DFT results

Calculations on MoSi2 on Si(111), with segregated Pd with r2SCAN with HSE06 band edges (remark: this method failed its lab check) yield a barrier height ΦBn of 0.64 eV and a barrier height ΦBp of 0.48 eV.